Computed values

According to ωB97M-V/SMD//B3LYP-D4, the second intermediate in the cleavage of the Ge–Sn bond of the GeSn cluster model GeF₃-SnH₃ by HF₂⁻ in aqueous solution (3 further explicit waters, etchant at 1 mol/L, associative path; at this point: adduct) has a Wiberg index of the scissile Ge–Sn bond to the leaving group of 0.86, an IAO atomic charge at the Ge centre of 1.44 e and an IAO charge on the leaving Sn of 0.46 e.

At the ωB97M-V/SMD//B3LYP-D4 level, the second transition state for hydrolysis of the Ge–Sn bond in the GeSn cluster model Ge(OH)₃-SnH₃ in water (3 further explicit waters, in pure water, associative path; at this point: Ge-Sn breaks) shows a Wiberg index of the scissile Ge–Sn bond to the leaving group of 0.16, an IAO atomic charge at the Ge centre of 1.73 e and an IAO charge on the leaving Sn of -0.19 e.

According to ωB97M-V/SMD//B3LYP-D4, the intermediate in the aqueous oxidation of the Ge-Sn bond of Ge(OH)3-SnH3 (a cluster model of GeSn) by H2O2 (3 further explicit waters, etchant at 1 mol/L, multistep oxidation; at this point: adduct) has a Wiberg index of the scissile Ge–Sn bond to the leaving group of 0.86, an IAO atomic charge at the Ge centre of 1.21 e and an IAO charge on the leaving Sn of 0.60 e.

At the ωB97M-V/SMD//B3LYP-D4 level, the second intermediate along the pathway by which HF breaks the Ge–Sn bond of GeF₃-SnH₃ (a cluster representing GeSn) in water (3 further explicit waters, etchant at 1 mol/L, associative path; at this point: adduct) shows a Wiberg index of the scissile Ge–Sn bond to the leaving group of 0.87, an IAO atomic charge at the Ge centre of 1.38 e, an IAO charge on the leaving Sn of 0.51 e and a Ge-O Wiberg bond order (new bond) of 0.33.